DFT results

According to DFT (PBEsol), a neutral Zr vacancy (6-fold site) in Zr3N4 [R-3m] (28-atom cell, N-rich) (remark: doubtful) has a formation energy E_f of 6.4 eV.